Calculated properties

Ta<sub>3</sub>N<sub>5</sub> (tantalum(V) nitride) in No. 63, Mg incorporated on the Ta sublattice, Wyckoff position 8f, coordinated by 6 N at 2.09 Å on average | r²SCAN with HSE06 band edges (remark: such peaks were too low in GaN) | emission peak if radiative (electron capture at charge +1) 0.69 eV
one Li atom on a free-standing 1H-MoSe<sub>2</sub> monolayer with an Se tetravacancy, two adjacent sites vacant in both the top and bottom faces | HSE06+rVV10 on r²SCAN+rVV10 geometries (remark: not checked against measurements; assumes that the spin changes freely) | barrier to pass through the sheet from where it lands 0.86 eV
additional aluminum atom in an amorphous SiOCN matrix containing 11% hydrogen, defect charge +2, E<sub>F</sub> at mid-gap, mean over cells (lowest-energy site in each) | HSE06 on r²SCAN geometries (remark: not checked against measurements; the glass is a bond-switching model; charge or spin leaves the guest in some cells) | solution energy (against a free Al atom) -0.78 eV
wurtzite GaN doped with 16.7% La on the cation sites, (0001) film, ε<sub>xx</sub> = ε<sub>yy</sub> = +1%, single SQS cell (Ga<sub>40</sub>La<sub>8</sub>N<sub>48</sub>) | r²SCAN+rVV10 | mean Born effective charge of Ga (perpendicular to c) 2.71 e | mean Born effective charge of Ga (along c) 2.78 e | mean Born effective charge of La (perpendicular to c) 3.85 e | mean Born effective charge of La (along c) 4.08 e | mean Born effective charge of N (perpendicular to c) -2.90 e | mean Born effective charge of N (along c) -3.00 e
w-aluminum nitride, Al-on-N antisite, charge 0, spin 1, about C3v symmetry, nucleus: Al with 3 N at 1.86 to 1.87 Å and 1 Al at 2.32 Å, 2.32 Å from the atom with the most spin, mean of 3 alike | HSE06 hybrid DFT (remark: the isotropic part lacks core polarization) | isotropic ²⁷Al hyperfine coupling a 114 MHz | axial ²⁷Al hyperfine coupling b (A∥ = a + 2b) 14.0 MHz
MoP (molybdenum phosphide) in No. 187, freestanding 1.75 nm (0001) film, 11 atomic layers, P-terminated on both sides, T = 300 K, transport along [1-100] | RPBE on rescaled r²SCAN geometries (remark: not checked against measurements) | ballistic conductance per width 11.8 G₀/nm | ballistic conductance per cross-sectional area 0.519 ×10¹⁵ S/m² | ratio to the bulk's ballistic conductance per area 0.870 | ratio to the bulk's conductivity (at the same constant relaxation time) 0.543
hexagonal boron nitride, H interstitial adjacent to the H interstitial, at the measured lattice, charge +1, spin 1/2, about Cs symmetry, nucleus: H with 1 N at 1.03 Å, part of the defect, 3.1 Å from the atom with the most spin | HSE06 hybrid DFT (remark: this charge is never the stable one) | isotropic ¹H hyperfine coupling a 21.8 MHz | axial ¹H hyperfine coupling b (A∥ = a + 2b) 1.89 MHz | net spin on the atom (in its Voronoi cell) 0.012 electrons | net s spin on the atom (in its PAW sphere) 0.005 electrons
HCl adsorbed on hydroxylated monoclinic HfO2(-111), with 2.3 terminal OH and 2.3 bridging OH per nm², coverage 0.76 per nm², reacted: split into Cl (on Hf) and H (on O), 1 Cl-H bond opened | rev-vdW-DF2//r²SCAN+rVV10 (remark: not checked against measurements; other products may be lower) | reactive adsorption energy from the gas (negative if exothermic) -1.46 eV
IrSi (iridium monosilicide) in No. 62, silicon-on-iridium-site plus iridium monovacancy pair | DFT (PBEsol) (remark: the same calculation in r2SCAN missed its lab check on diffusion in compounds; the perfect crystal would probably distort at 0 K; the crystal distorts easily, so it may depend on the cell; may not be converged with the cell's size) | effective formation energy (stoichiometric crystal at 300 °C) 4.92 eV
perfect crystal of fcc Cu, pulled normal to (310) at 0 K with the lateral lattice held and no shear, in its smallest cell, which allows no slip | r2SCAN meta-GGA | mean lateral stress (at the highest normal stress, tension positive) 17.0 GPa
Al in place of Zr paired with a vacancy of O at the 180° domain wall on (100) in polar orthorhombic (Pca21) ZrO2, with the tetragonal pattern kept and the polar layers in register, charge +1, defect at (0, 0, 0) and (0.25, -0.25, 0.25) of the non-polar parent's cell, 3-fold O site, one defect per 51 Å² of wall, wall moving with oxygen staying in its cation tetrahedron | LDA on r²SCAN+rVV10 geometries (remark: not checked against measurements; depends on the cell's width) | barrier for the same area of wall without the defect 0.186 eV
B2 PdAl in Pm-3m | DFT (PBEsol) (remark: not checked against measurements) | Fermi surface area summed over both spins 38.1 Å⁻² | mean Fermi velocity 10.8 ×10⁵ m/s | density of states at the Fermi level 0.312 states/(eV atom)
production of OH⁻ plus IrCl3 by dissociative attachment of a free electron to vapor-phase IrCl3(OH) | B2GP-PLYP-D3(BJ)//ωB97X-D3(BJ) (remark: not checked against measurements) | thermochemical threshold energy at 0 K 0.79 eV
Al (aluminum) in No. 225, pair of substitutional silicon (replacing aluminum) and interstitial nitrogen atoms, cell with 108 lattice sites, defect–defect distance 3.34 Å, 2 bridging host atoms, N 4-fold coordinated to Al | RPBE on rescaled r²SCAN geometries (remark: not checked against measurements; takes r2SCAN's k-mesh correction, which is too large for this functional) | binding energy (positive if they attract) 0.041 eV
freestanding (001) film of orthorhombic TiO<sub>2</sub> (brookite, space group Pbca) with a thickness of 6 cation layers, hkl for a 9.2 × 5.4 × 5.1 Å cell, ε<sub>biax</sub> = -2%, bare | r²SCAN+rVV10 (remark: not checked against measurements) | mean bond length in cation layer 1 (counted from the surface, mean of both faces) 1.872 Å | mean bond length in cation layer 2 (counted from the surface, mean of both faces) 1.935 Å | mean bond length in cation layer 3 (counted from the surface, mean of both faces) 1.935 Å
CH3N adsorbed on Al/Co-terminated CoAl(110) | r²SCAN+rVV10//rev-vdW-DF2 (remark: the same calculation in rev-vdW-DF2 missed its lab check; the slab's lower magnetic state isn't used) | formation energy (against CH4(g), NH3(g) and H2(g)) 0.34 eV
orthorhombic (Pca2_1) Hf<sub>0.5</sub>Zr<sub>0.5</sub>O<sub>2</sub>(001) ferroelectric capacitor with Ti-terminated TiN(111) electrodes at zero bias, 8 cation planes thick, ordered alloy, at -2% biaxial strain, rock-salt TiN strained to fit the film, abrupt single-domain model, polarization counted from cubic fluorite, planes counted from the interface that the polarization points away from | r²SCAN+rVV10 (remark: not checked against measurements) | mean cation Bader charge in cation plane 1 2.24 e | mean cation Bader charge in cation plane 2 2.66 e | mean cation Bader charge in cation plane 3 2.66 e | mean cation Bader charge in cation plane 4 2.67 e | mean cation Bader charge in cation plane 5 2.66 e | mean cation Bader charge in cation plane 6 2.66 e
low-density amorphous InGaZnO<sub>4</sub> (4.75 g/cm³), O atom (bonded to 2 In and 1 Zn; 3.85 Å from the defect) at interstitial H (charge -1; as H on metal; nearest metals In at 1.8 Å, Ga at 2.7 Å, Zn at 2.8 Å, Ga at 3.1 Å and In at 3.3 Å) | HSE06 on r²SCAN geometries (remark: such values missed their lab check; a learned potential made the glass; usually not the lowest form at this charge) | quadrupole coupling C_Q of ¹⁷O 5.61 MHz
amorphous gallium zinc oxide with an atomic Ga:Zn ratio of 2:1, 13 O atoms (those within 4 Å of the defect) at an O vacancy (charge +2; the missing O was bonded to 3 Ga; nearest metals Ga at 2.0 Å, Ga at 2.2 Å, Ga at 2.4 Å, Zn at 3.1 Å and Ga at 3.1 Å) | r2SCAN meta-GGA (remark: not checked against measurements; a learned potential made the glass; without the cell's charged background, about 0.2 eV higher per unit of positive charge) | mean initial-state O 1s binding-energy shift (relative to the same atoms without the defect) 0.44 eV
NiAl(110) (clean surface), Si atom (bonded to 2 H, and to 2 Ni of the surface) of intact adsorbed SiH2I2, adsorption density 1.08 nm⁻² | RPBE ΔSCF on r²SCAN+rVV10 geometries (remark: its lab check passed, but had no case like this; partly dissociated, with a bond stretched by over 18%) | core-level Si 2p3/2 binding energy (from the Fermi level, calibrated to one measured line) 100.19 eV
ZrO<sub>2</sub> (zirconia) in No. 29, Ge incorporated on the Zr sublattice | G0W0@r²SCAN + r²SCAN relaxation energies (remark: the host's gap may be too narrow; the carriers probably lie mostly on the host's atoms; not converged with the cell's size; not checked against measurements) | transition level above valence band (0/-2) 3.96 eV
Ag on the Co site at the Σ11 (113)[1-10] symmetric tilt grain boundary of fluorite-structured CoSi<sub>2</sub>, with 1.07 solute atoms per square nanometre | PBEsol + Landauer transport (remark: the same calculation in r2SCAN missed its lab check on pure metals' clean boundaries; may not be converged) | specific resistance added to the clean boundary's 0.29 fΩ m² | specific resistance 2.16 fΩ m² | mean electron reflection probability 63.7 % | Landauer conductance per area 0.2946 ×10¹⁵ S/m²
bare Mo(110), O atom (in CO; bonded to C, and to 2 Mo of the surface) of the adsorbed product of the step Ru(dmbd)(CO)3 → Ru(dmbd)(CO)2* + CO* (dmbd = 2,3-dimethylbutadiene), coverage 0.89 per nm² | RPBE ΔSCF on r²SCAN+rVV10 geometries (remark: not checked against measurements; the product may have lower forms) | core-level O 1s binding-energy shift (relative to O bonded to C in gaseous Ru(dmbd)(CO)3, after adding the adsorbate-free surface's work function) -2.93 eV
polar orthorhombic (Pca21) Hf0.5Zr0.5O2 with Ca on 6.25% of the cation sites and compensating vacancies on 3.12% of the O sites, (001) film at +2% biaxial strain, one quasi-random Hf15Zr15Ca2O62 cell | r²SCAN+rVV10 | mean Born effective charge of Ca 2.52 e | mean Born effective charge of Hf 5.18 e | mean Born effective charge of Zr 5.26 e | mean Born effective charge of O -2.61 e